DFT results

HSE06 on r2SCAN geometries gives an In atom (with a share of the trapped electrons; neighbours O at 2.13 and 2.17 Å; nearest metal Ga at 2.98 Å; 1.79 Å from the defect) at an O vacancy (charge 0; the missing O was bonded to 2 In and 2 Ga; nearest metals In at 1.8 Å, Ga at 2.1 Å, Ga at 2.1 Å, In at 2.6 Å and Ga at 3.3 Å) in a-In-Ga-O (cation ratio In:Ga = 1:2) (remark: such values missed their lab check, which had only other elements; a learned potential made the glass) a ¹¹⁵In NMR quadrupolar coupling parameter C_Q of -497 MHz and an electric field gradient asymmetry parameter of 0.78.
PBEsol on HSE06 geometries gives Ni on Al's site in wurtzite AlN in P63mc (charge -2, spin 1/2, about Cs symmetry, nucleus: Al with 4 N at 1.88 to 1.89 Å, 5.06 Å from the atom with the most spin) (remark: the isotropic part lacks core polarization) a ²⁷Al Fermi contact coupling A_iso of 5.11 MHz and a ²⁷Al dipolar hyperfine coupling b (A_∥ = a_iso + 2b) of 0.52 MHz.
hybrid DFT (HSE06) predicts that N on O's site next to N on O's site in rutile SnO2 in P42/mnm (charge +1, spin 1/2, about C1 symmetry, nucleus: Sn with 5 O at 2.05 to 2.07 Å and 1 N at 2.23 Å, 3.24 Å from the atom with the most spin) (remark: this charge is never the stable one) has an atomic spin population (Voronoi partitioning) of 0.028 electrons, a N_s↑ − N_s↓ in the atom's PAW sphere of 0.015 electrons, an integrated p spin density inside the atomic PAW sphere of 0.016 electrons, an atomic d spin population ρ_d (PAW sphere) of 0.011 electrons and a f-electron spin density integrated over the atomic PAW sphere of 0.001 electrons.
PBEsol ΔSCF on HSE06 geometries predicts that a Hf atom (bonded to 5 O at 1.89 to 2.17 Å; 3.2 Å from the defect's centre; 2.2 Å into the amorphous HfO2 from the interface) at an O vacancy with 2 La in place of 2 Hf beside it (charge +2; 1.5 Å into the amorphous HfO2 from the interface) in a stack of amorphous In2O3 with an amorphous HfO2 overlayer (remark: atoms' shifts narrowly missed their lab check; one small model of the interface; includes a wider rearrangement of the stack; the frozen core made Hf's shifts 21% too large in test molecules) has a Hf 4f BE shift vs. the same atom without the defect of -0.06 eV, a Hf 4f core-level shift in the initial-state approximation, with respect to the same atom in the absence of the defect of -0.08 eV and a final-state component of the Hf 4f CLS vs. the same atom in the defect-free cell of 0.02 eV.
r2SCAN on r2SCAN+rVV10 geometries predicts that an N atom (in a molecule with no bond to the surface; bonded to 2 C and Zr; accepting an H bond from N; one of 4 alike) of intact adsorbed Zr(NEtMe)4 on β-Si3N4(0001) slab terminated by 6.0 NH2 and 6.0 NH per square nanometer of surface (coverage = 0.67/nm2) has a net Bader charge of the nitrogen atom in the ground state of -1.30 e, a QTAIM charge of N in the presence of the core hole, including the hole's charge of -1.21 e, a Bader electrons gained by the adsorbate upon core-hole creation (overestimates the charge transfer) of 0.07 and a range of initial-state N 1s core-level shifts among like atoms (max − min) of 0.24 eV.
hybrid DFT (HSE06) predicts that polar orthorhombic Hf0.25Zr0.75O2 (space group 29) with a cation-site Si fraction of 6.25% (relaxed lattice parameters and positions (zero stress), one Zr23Hf7Si2O64 SQS, no configurational averaging) (remark: the polar phase is strongly distorted; a more distorted form of the stress-free polar phase is lower) has an average clamped static dielectric constant of 27.8, an ε_11^S (static, a = long axis) of 19.9, a static dielectric constant along b at fixed strain of 30.1 and a static dielectric tensor component ε_33 at fixed strain, with 3 along the polar axis c of 33.2.
PBE0-D3(BJ) on r2SCAN+rVV10 geometries gives the reaction Si-O + H2 → Si-H + H-O of one molecule with one Si-O bond in vitreous Zn2SiO4 (local environment of one typical 1.68 Å bond: 4 O around the attacked Si, 1 Si and 3 Zn around the departing O, with angles of 87°, 108° and 108° to the bond at the latter) (remark: barely checked against measurements; a learned potential made the glass; other bonds change too; probably about 0.2 eV too low, to judge by coupled cluster on molecules; the search is unsure in glasses with a metal; reducing the cations instead may be far more favourable; the highest of 2 saddles) a TS energy (relative to the isolated molecule and bare glass) of 2.32 eV and an E_act with respect to the molecule's most favorable state next to the bond of 2.29 eV.
r2SCAN+rVV10 predicts that a free-standing (112) slab of tetragonal (P42/nmc) HfO2 with 8 cation layers (indexing cell 3.6 Å × 3.6 Å × 5.2 Å, O-to-NH substitution density of 1 per 36 Å² per side) (remark: not checked against measurements; the bare film is only metastable; it may have no barrier to the lower form; sensitive to the arrangement of H; only metastable) has an ionisation potential shift relative to the clean slab (measured from the bulk valence band maximum, averaged over the two faces) of 0.26 eV.
DD-PBE0 on r2SCAN geometries predicts that Ir interstitial in a-TiSi2O6 (charge q = -1, E_F − E_VBM = E_g/2, mean of the per-cell minimum-energy sites) (remark: not checked against measurements; a learned potential made the glass; the glass settled further in some cells) has a solution energy relative to an isolated Ir atom of -1.06 eV.
RPBE//r2SCAN+rVV10 gives the reaction Ba(CO)* + 2 F* → Ba vacancy + BaF2(CO)(g) at a top Ba atom (originally bonded to 7 F) on BaF2(111) facet (1.48 nm² slab cell) (remark: not checked against measurements) an E_des of the etch product of 4.17 eV.
HSE06 on r2SCAN geometries gives a Zn atom (with a share of the trapped electrons; neighbours O at 1.99, 2.00 and 2.11 Å; nearest metal Ga at 2.37 Å; 1.74 Å from the defect) at an O vacancy holding one H (charge -1; as H on metal; the missing O was bonded to 2 Ga and 1 Zn; nearest metals Ga at 1.6 Å, Zn at 1.7 Å, Ga at 1.9 Å, Ga at 2.9 Å and Zn at 3.4 Å) in amorphous multicomponent oxide with In, Ga and Zn cations in a mole ratio of 1:3:2 (remark: such values missed their lab check; a learned potential made the glass; it may ionize in a larger cell; metals trap two of the electrons, and in HSE06 such forms are almost never as stable as charge +1) an electric quadrupole interaction constant C_Q(⁶⁷Zn) of 14.0 MHz and an electric field gradient asymmetry parameter of 0.68.
RPBE ΔSCF on r2SCAN+rVV10 geometries predicts that an N atom (in NH; bonded to H, and to 3 Rh of the surface) of the adsorbed product of the step NH2* → NH* + H* (earlier: NH2 is adsorbed alone) on bare (111)-oriented rhodium surface (coverage = 1.01/nm2) (remark: the product may have lower forms) has a BE(N 1s) relative to the Fermi edge with single-line experimental calibration of 397.69 eV.
DD-PBE0 predicts that interstitial chlorine in low-density amorphous InGaZnO4 (5.53 g/cm³) (remark: a learned potential made the glass; not checked against measurements; a lower hop is often missed; one hop doesn't show how mobile it is) has a site-to-site standard deviation of the lowest single-hop migration barrier of Cl in charge state -1 of 0.37 eV.
LAK on r2SCAN geometries gives an O atom (bonded to 4 In; 2.78 Å from the defect) at interstitial H (charge -1; as H on metal; nearest metals In at 1.8 Å, In at 1.8 Å, In at 3.2 Å, In at 3.5 Å and In at 3.6 Å) in amorphous In-Zn oxide (In:Zn = 2:1) (remark: such values missed their lab check; a learned potential made the glass; usually not the lowest form at this charge; includes a lasting rearrangement of the glass) a ¹⁷O C_Q of 2.79 MHz.
hybrid DFT (HSE06) gives Zn diffusing interstitially in gallium monophosphide (GaP) (path: the lowest for long-range travel, charge 0) (remark: a rival form or path lies close; not checked against measurements) an activation volume for migration (positive when the barrier increases with pressure) of -1.4 Å3, a dE_m/dε for in-plane biaxial strain, (001) plane (ε > 0 in tension, min. over orientations) of -19 meV/%, a biaxial strain sensitivity of the activation energy for migration, (001) plane, tension positive, signed maximum over orientations of 65 meV/%, a min. dE_m/dε over orientations (uniaxial stress ∥ [110], tensile ε > 0) of -11 meV/% and a max. dE_m/dε over orientations (uniaxial stress ∥ [110], tensile ε > 0) of 51 meV/%.
r2SCAN+rVV10 predicts that the reaction Si-C + CH3OH → Si-OCH3 + H-C of one molecule with one Si-C bond in organosilicate glass (SiCOH) with CH2 as a quarter of its bridges (modelled as Si32C16O48H32) (at one 1.86 Å bond picked for a low transition state, with the attacked Si bonded to 3 O and 1 C, and the leaving C to 2 H and 2 Si at angles of 108°, 111° and 114° to the bond, before the molecule comes) (remark: the glass is a bond-switching model) has an atoms-in-molecules (AIM) charge on the Si undergoing attack of 3.15 e and a q_Bader(leaving C) of -1.45 e.
r2SCAN with half a core hole predicts that an O atom (neighbours Zn at 1.81 Å (which has 3 O), Ga at 1.86 Å (4 O), Zn at 1.99 Å (4 O); 2.44 Å from the defect) at an O vacancy (charge +2; the missing O was bonded to 1 Ga and 3 Zn; nearest metals Ga at 2.1 Å, Zn at 2.4 Å, Zn at 2.4 Å, Zn at 2.6 Å and Zn at 3.3 Å) in a-Ga-Zn-O (cation ratio Ga:Zn = 1:2) (remark: such values missed their lab check; a learned potential made the glass; includes a lasting rearrangement of the glass) has a chemical shift of the O K absorption edge onset vs. the same atom with the defect absent of -0.98 eV and a centre-of-gravity shift of the O K-edge absorption spectrum with respect to the same atom in the defect-free cell of -0.08 eV.
r2SCAN-D4/SMD//B3LYP-D4 gives the aqueous reaction C6H16Si4 (SMILES C1[SiH]2C[SiH]3C[SiH]1C[SiH](C2)C3) + HF → C6H17FSi4 (SMILES C[SiH]1C[SiH]2C[SiH](F)C[SiH](C1)C2) (1 M undissociated species in pure water, implicit solvent only) (remark: checked against only a few measurements; the continuum hydrates HF too weakly) a ΔG of reaction (25 °C) of -102.6 kJ mol⁻¹.
transition-state theory with Eckart tunneling on r2SCAN-D4//ωB97X-D3(BJ) gives the exchange reaction MoBr4(g) + SiH(CH3)3(g) → MoHBr3(g) + SiBr(CH3)3(g) (remark: not checked against measurements) a log10 of the high-pressure-limit rate constant (cm³ molecule⁻¹ s⁻¹) at 100 °C of -24.9, a log10 of the high-pressure-limit rate constant (cm³ molecule⁻¹ s⁻¹) at 200 °C of -22.7, a log10 of the high-pressure-limit rate constant (cm³ molecule⁻¹ s⁻¹) at 300 °C of -21.2 and a log10 of the high-pressure-limit rate constant (cm³ molecule⁻¹ s⁻¹) at 400 °C of -20.2.
r2SCAN+rVV10 with HSE06 band edges gives the W interstitial in ordered Mg0.75Cd0.25Te in P-43m (chemically ordered alloy) (remark: a lower state may be missing; a further charge may be stable) a q_max (stable charge states) of 3 e and a lowest stable charge state of 0.00 e.
RPBE//r2SCAN+rVV10 gives the etch step (*Ge)2(*GeH)Ge(SH) + HBr(g) → (*Ge)2(*GeH)GeBr + H2S(g) (HBr replacing SH) on (100)-oriented germanium (2×1 surface, 1 SH + 1 H on each dimer, all SH on one side of the dimer row) (at the Ge that loses its 2.27 Å bond, starting from S at 2.27 Å and Ge at 2.45, 2.46, 2.51 Å, 1.28 nm² surface cell) (remark: r2SCAN+rVV10 missed its lab check on barriers) an E(TS) − E(adsorbed reactants) of 0.83 eV, a saddle-point energy relative to the separated-reactant asymptote of 0.82 eV and a reverse activation energy relative to the adsorbed products of 1.10 eV.
harmonic transition-state theory on r2SCAN+rVV10//rev-vdW-DF2 gives MoO2Cl2* dissociation to MoOCl2* + O* on the (112) face of Si-terminated tetragonal MoSi2 carrying 4.0 N(CH3)2 per nm² (slab cell with a surface area of 1.24 nm²) (remark: the same calculation in rev-vdW-DF2 missed its lab check on clean surfaces' barriers; the surface itself rearranges; any barrier to entering the layer is left out; may be too fast, as any rise to the separated fragments isn't counted) a base-10 logarithm of the reaction probability per incident gas molecule at 300 °C, if not blocked by the layer of 0.0.
HSE06 on r2SCAN geometries gives an In atom (bonded to 6 O at 2.11 to 2.34 Å) in amorphous multicomponent oxide with In, Ga and Zn cations in a mole ratio of 5:1:3 (defect-free, melt-quenched sample 5) (remark: such values missed their lab check, which had only other elements; a learned potential made the glass) a ¹¹⁵In NMR quadrupolar coupling parameter C_Q of -118 MHz.
r2SCAN on r2SCAN+rVV10 geometries predicts that intact adsorbed HfCl4 on amorphous Si2N2O with 1.7 NH2, 3.4 OH and 3.4 NH per nm² (coverage 0.85 per nm²) (remark: one small patch, and a learned potential made the glass; the surface is metastable, as it has a lower form) has a ΔVL on adsorption with respect to the adsorbate-free substrate of 1.22 eV.
r2SCAN+rVV10 gives the etch step (*Si)(*SiH)2Si• + HBr(g) → (*Si)(*SiH)2SiBr + H(g) (the dangling bond taking Br from HBr) on Si(110), with one H on each top Si atom (1.25 nm² cell) a new Si-Br bond length in the product of 2.26 Å.
PBE0-D3(BJ) on r2SCAN+rVV10 geometries predicts that the reaction Si-OH + HBr → Si-Br + H2O of one molecule with one Si-OH bond in amorphous SiO2 (OH/Si = 1/6, modeled as Si36O75H6) (for cleavage of one typical Si–O bond of length 1.61 Å, Si center bound to 4 O, departing O bound to 1 H and 1 Si, Si–O–H angle 120°) (remark: the glass is a bond-switching model) has a calculated band gap at Γ of the host cell before the molecule is added of 8.18 eV, a calculated reactant-state energy gap of the cell at the Gamma point (molecule alongside) of 6.73 eV and a calculated HOMO–LUMO gap of the product cell at Γ of 7.40 eV.
DFT (LDA) gives 1L-SnTe in the SnS-type phase (at -1% biaxial strain, in a form that is relaxed from a start with the two planes slid opposite ways, and the metals close together between the chalcogens, on the polar form's lattice) (remark: not checked against measurements; it has no polar well) a total energy with respect to the polar structure of 238.84 meV per 4-atom cell.
rev-vdW-DF2 predicts that SiH3CH3* → SiH2CH3* + H* on Ni-precovered, Si-terminated NiSi2(111) (15.6 Ni/nm²) (slab cell with a surface area of 1.15 nm²) (remark: not checked against measurements) has a reaction energy at infinite separation of the adsorbed species of -0.09 eV.
r2SCAN+rVV10 gives bare HfN(100) following fluorine adsorption, 19.6 × 10¹⁴ cm⁻² F added (0.81 nm² slab cell) (remark: a rebuilt layer, which a real surface needn't reach; the slab may be too thin) a pre-modification mean Bader charge, lifted surface Hf bonded to 1 added F of 1.95 e, a post-modification mean Bader charge, lifted surface Hf bonded to 1 added F of 2.42 e, a mean intact Hf–N back-bond length prior to modification for a raised surface Hf atom that binds 1 added F of 2.271 Å and a d_avg of uncleaved hafnium–nitrogen back bonds once the surface is modified (lifted surface Hf carrying 1 added F) of 2.301 Å.
HSE06 on r2SCAN geometries gives Cd_Ga at the Ga core of the 30° Shockley partial dislocation in gallium(III) antimonide (GaSb) in F-43m (Burgers vector 1/6⟨112⟩, line along ⟨110⟩, glide plane (111), core structure: glide set, with its core atoms paired along the line, one defect per 17.3 Å of line) (remark: the same calculation in r2SCAN missed its lab check in Si; includes the potential of a charged line, which depends on the cell; an electronic state is unsure) a binding energy to the dislocation in charge state -1 (positive = attractive) of 0.18 eV.
PBEsol on HSE06 geometries gives Rh on C's site in C in Fd-3m (charge 0, spin 1/2, about C3v symmetry, nucleus: Rh with 12 C at 1.83 to 2.57 Å, part of the defect, 1.83 Å from the atom with the most spin) (remark: transition-metal guests' couplings missed their lab check; the orbital term is left out, and may be large) an isotropic hyperfine constant a_iso of rhodium-103 of -14.1 MHz and an anisotropic ¹⁰³Rh hyperfine constant b (A∥ = a + 2b) of -33.0 MHz.
r2SCAN with half a core hole gives an O atom (of a hydroxyl; neighbours Ga at 1.86 Å (which has 4 O), Zn at 1.97 Å (4 O); H at 0.986 Å; 0.99 Å from the defect) at interstitial H (charge +1; as a hydroxyl; nearest metals Ga at 2.4 Å, Zn at 2.4 Å, Ga at 2.7 Å, Ga at 2.7 Å and Zn at 2.9 Å) in amorphous Ga-Zn oxide (Ga:Zn = 1:1) (remark: such values missed their lab check; a learned potential made the glass; includes a lasting rearrangement of the glass) a chemical shift of the O K absorption edge onset vs. the same atom with the defect absent of 1.86 eV and a centre-of-gravity shift of the O K-edge absorption spectrum with respect to the same atom in the defect-free cell of 1.48 eV.